Simulation summary

With DD-PBE0 on HSE06 geometries, we obtain for interstitial Nb in diamond cubic Si [Fd-3m] (charge +1, spin 1, about C3v symmetry, nucleus: Si with 4 Si at 2.35 to 2.36 Å, 4.52 Å from the atom with the most spin, mean of 3 alike) (remark: sensitive to the k-mesh; the isotropic part lacks core polarization) a ²⁹Si a_iso of 3.47 MHz and a ²⁹Si anisotropic hyperfine parameter b (with A∥ = a + 2b) of 0.24 MHz. Calculations on Ga on Si's site in 4H-SiC [P63mc] (4H polytype, charge 0, spin 1/2, on the hexagonal site of Si, about C1 symmetry, nucleus: Si with 4 C at 1.87 to 1.91 Å, 1.87 Å from the atom with the most spin) with HSE06 (remark: rough, as it's sensitive to the k-mesh; the isotropic part lacks core polarization) yield a ²⁹Si a_iso of 22.5 MHz and a ²⁹Si anisotropic hyperfine parameter b (with A∥ = a + 2b) of -2.46 MHz.